Computed values

Crystal, System, Theory, Remark, Result
charge-neutral 180° DW in monolayer NbOI2-type TiOCl2, "started between two chains, two walls per 4 cells", DFT-PBEsol, "not checked against measurements; the wall may be at a saddle, and functionals differ widely", DW energy EDW (negative if the striped state is preferred) 0.20 meV/Å; DW thickness via the steepest gradient between neighboring rows 3.4 Å; peak polar displacement between the walls normalised to that of the uniformly polarised layer 1
"uncharged 180° domain wall in an SnS-type monolayer of Sn2SSe (Sn and S above, Sn and Se below)", "started on a row with a lower metal, two walls per 10 cells", DFT-PBEsol, "not checked against measurements; the wall may be at a saddle, and functionals differ widely", DW energy EDW (negative if the striped state is preferred) 10.38 meV/Å; DW thickness via the steepest gradient between neighboring rows 9.7 Å; peak polar displacement between the walls normalised to that of the uniformly polarised layer 0.94
"uncharged 180° DW, SnS-type monolayer PbGeTe2, top Ge+Te, bottom Pb+Te", "started on a row with a lower metal, two walls per 10 cells", DFT (LDA), "not checked against measurements; the wall may be at a saddle, and functionals differ widely", DW energy EDW (negative if the striped state is preferred) 26.32 meV/Å; DW thickness via the steepest gradient between neighboring rows 7.0 Å; peak polar displacement between the walls normalised to that of the uniformly polarised layer 0.99
charge-neutral 180° DW in monolayer SnS-type GeSe, "at +4% strain along the armchair axis with the other axis held, started between two rows, two walls per 6 cells", DFT (LDA), "not checked against measurements; the wall may be at a saddle, and functionals differ widely", DW energy EDW (negative if the striped state is preferred) 57.02 meV/Å; peak polar displacement between the walls normalised to that of the uniformly polarised layer 0.79